Sc31BaSe32 [P4/mmm] / DFT (r2SCAN) / modulus of rigidity (G): 42 GPa / elastic modulus (E): 109 GPa
MgY3N [Pm-3m] / r2SCAN+rVV10 / modulus of rigidity (G): 54 GPa / elastic modulus (E): 131 GPa
CdBeS2 [I-42d] / DFT (r2SCAN) / modulus of rigidity (G): 35 GPa / elastic modulus (E): 91 GPa
Hf4ScN4 [C2/m] / DFT (r2SCAN) / modulus of rigidity (G): 130 GPa / elastic modulus (E): 327 GPa
ScY2Si2 [Immm] / DFT (r2SCAN) / modulus of rigidity (G): 61 GPa / elastic modulus (E): 147 GPa
Y2MoO6 [C2/c] / DFT (r2SCAN) / modulus of rigidity (G): 57 GPa / elastic modulus (E): 149 GPa
Ir2CoMo [Cmcm] / DFT (r2SCAN) / modulus of rigidity (G): 151 GPa / elastic modulus (E): 389 GPa
ordered PbHf0.8Zr0.2O3 [R3m] / DFT (r2SCAN) / modulus of rigidity (G): 66 GPa / elastic modulus (E): 171 GPa
CsCu3Co4Ge2O12 [C2/m] / r2SCAN+U / modulus of rigidity (G): 41 GPa / elastic modulus (E): 108 GPa
ScCu3O6 [C2/m] / r2SCAN+U+rVV10 / modulus of rigidity (G): 45 GPa / elastic modulus (E): 117 GPa
B3AsO6 [P212121] / DFT-PBEsol / modulus of rigidity (G): 6 GPa / elastic modulus (E): 12 GPa
FeCoN2 [P-4m2] / DFT (r2SCAN) / modulus of rigidity (G): 53 GPa / elastic modulus (E): 141 GPa